free-standing Hf₀.₅Zr₀.₅O₂ slab (parent phase: polar orthorhombic Pca21, orientation: (010), cation layers: 2), polar axis: c, ordering: alternate Hf and Zr planes, adsorbate loading per face: 2 H₂O per 27 Å² by HSE06 on r2SCAN+rVV10 geometries (remark: not checked against measurements) -> relative energy ΔE taking the bulk m-phase (P21/c) and isolated H₂O at 0 K as zero 44.7 meV per cation, bulk energy of the parent phase with respect to monoclinic P21/c bulk 66.5 meV per cation
unsupported 6-cation-layer ZrO₂ (100) slab cleaved from the centrosymmetric orthorhombic Pbcn phase, 2 adsorbed H₂O per face per 29 Å² surface unit cell, indices based on a 5.0 × 5.6 × 5.2 Å unit cell by one-shot HSE06 on r2SCAN+rVV10 orbitals and geometries (remark: not checked against measurements; the Pbcn crystal isn't quite a minimum) -> relative energy ΔE taking the bulk m-phase (P21/c) and isolated H₂O at 0 K as zero 117.1 meV per cation
free-standing HfO₂ slab (parent phase: polar orthorhombic Pca21, orientation: (010), cation layers: 6), polar c axis, coverage of 2 H₂O per 26 Å² on each face by one-shot HSE06 on r2SCAN+rVV10 orbitals and geometries (remark: not checked against measurements) -> relative energy ΔE taking the bulk m-phase (P21/c) and isolated H₂O at 0 K as zero 53.7 meV per cation, bulk energy of the parent phase with respect to monoclinic P21/c bulk 71.9 meV per cation